Within r2SCAN, Mo3C2 (P-3m1, trigonal) is found to have a net magnetization of 0.0 Bohr magnetons per atom. Mg3NiAlMo6N12 (P312) was studied in r2SCAN, where its incompressibility equals 262 GPa.